- ordered GeTe₀.₇₅Se₀.₂₅ in R3m, rhombohedral, germanium-site vacancy (V_Ge), Wyckoff site 9b, x = 0.16, y = 0.84, z = 0.33: r²SCAN+rVV10 with HSE06 band edges (remark: Its formation energy is below zero at every Fermi level, so either the crystal takes up this defect in bulk, or a competing phase that would limit it isn't listed) E(-/0) - E_VBM 0.00 eV, E_CBM - E(-/0) 0.48 eV, E(2-/-) - E_VBM 0.00 eV, E_CBM - E(2-/-) 0.48 eV
- Be2Si2As3P in C2, Nb on Si's site: DD-RSH-CAM E(0/+) - E_VBM 0.35 eV, E_CBM - E(0/+) 1.30 eV, E(-/0) - E_VBM 1.17 eV, E_CBM - E(-/0) 0.48 eV
- cubic diamond (carbon), boron–vacancy pair (B_C–V_C): r2SCAN (remark: B_C–v_C(-3) may not be converged) E(3-/2-) - E_VBM 4.58 eV
- Cu₂CdSiSeS₃ in Cm, monoclinic, sulfur-site vacancy (V_S), crystallographic site 2a located at 0.89, 0, 0.74: HSE06 E(0/2+) - E_VBM 0.30 eV, E_CBM - E(0/2+) 1.79 eV
- BaLaAuSeS₂ in Cmcm, orthorhombic, magnesium replacing lanthanum (Mg_La): HSE06 E(-/+) - E_VBM 0.41 eV, E_CBM - E(-/+) 2.02 eV
- La₃CuSiS₇ in P6₃, hexagonal, sulfur-site vacancy (V_S), 6c lattice site at (0.12, 0.59, 0.28) in reduced coordinates: HSE06 (remark: further charges may be stable) E(0/2+) - E_VBM 1.40 eV, E_CBM - E(0/2+) 1.27 eV
- Sr₂YSbO₆ in P2₁/c, monoclinic, strontium on the yttrium site (Sr_Y): HSE06 E(0/+) - E_VBM 0.71 eV, E_CBM - E(0/+) 5.07 eV, E(-/0) - E_VBM 0.71 eV, E_CBM - E(-/0) 5.06 eV
- ordered Hf₀.₅Zr₀.₅O₂ in Pc, monoclinic, complex of aluminum replacing zirconium and yttrium replacing zirconium (Al_Zr–Y_Zr), long-range-ordered alloy: PBE0 E(2-/0) - E_VBM 1.84 eV
- MgZn₂N₂ in P3̄m1, trigonal, magnesium-site vacancy (V_Mg): r²SCAN with HSE06 band edges (remark: further charges may be stable) E(-/0) - E_VBM 0.01 eV, E_CBM - E(-/0) 1.44 eV, E(2-/-) - E_VBM 0.06 eV, E_CBM - E(2-/-) 1.39 eV
- strontium gallium tantalate (Sr₂GaTaO₆) in I4/m, tetragonal, gallium on the tantalum site (Ga_Ta): HSE06 E(2-/-) - E_VBM 0.85 eV, E_CBM - E(2-/-) 4.82 eV
- ZnP₂S₆ in C2/c, monoclinic, fluorine replacing sulfur (F_S), 8f site at (0.11, 0.09, 0.59): DD-RSH-CAM E(-/+) - E_VBM 2.25 eV, E_CBM - E(-/+) 1.35 eV
- palladium selenate (PdSeO₄) in C2/c, monoclinic, hydrogen in an interstitial position (Hᵢ): HSE06 (remark: further charges may be stable) E(-/+) - E_VBM 1.51 eV, E_CBM - E(-/+) 1.79 eV
- aluminum nitride (AlN), complex of boron replacing aluminum and oxygen replacing nitrogen (B_Al–O_N): r2SCAN E(0/+) - E_VBM 4.11 eV, E(-/0) - E_VBM 4.55 eV
- gallium antimonide (GaSb), antimony-site vacancy (V_Sb): HSE06 (remark: v_Sb can rearrange into a lower defect; at or just beyond a band edge in HSE06) E(+/3+) - E_VBM -0.08 eV, E_CBM - E(+/3+) 0.84 eV
- K₂(OH)Br in P2₁/m, monoclinic, potassium-site vacancy (V_K), Wyckoff position 2e at (0.2, 0.25, 0.38): r²SCAN with HSE06 band edges (remark: further charges may be stable) E(-/0) - E_VBM 2.02 eV, E_CBM - E(-/0) 3.15 eV
- ordered Hg₀.₂₅Cd₀.₇₅Te in P4̄3m, cubic, cadmium-site vacancy (V_Cd): HSE06 E(0/2+) - E_VBM 0.10 eV, E_CBM - E(0/2+) 1.02 eV, E(2-/0) - E_VBM 0.51 eV, E_CBM - E(2-/0) 0.61 eV